Computed values

With rMS-RPBEl, we obtain for PuBr3 (Cmcm, orthorhombic) (remark: doubtful: it includes the strain energy of another functional's geometry) a formation energy of -1.50 eV/atom. When it is measured, the formation enthalpy is -187.2 kcal/mol (298 K).
Calculations on the LaRu2GeN (100) surface (Cmcm, orthorhombic) (d_slab = 5.9 Å) with HSE06 yield a calculated energy band gap of 0.00 eV.
With PBEsol, we obtain for orthorhombic CaZrO3 (Pnma) a lattice parameter along the a axis of 5.751 Å, a lattice constant b of 7.981 Å and a lattice parameter c of 5.558 Å. In the lab, it shows a = 4.02 Å (perovskite, on the paper's own axes).
Calculations on the Pt3In (100) surface (I4/mmm, tetragonal) (d_slab = 8.1 Å) with r2SCAN yield a density of states within about 0.2 eV of the Fermi energy of 0.754 states/eV per atom.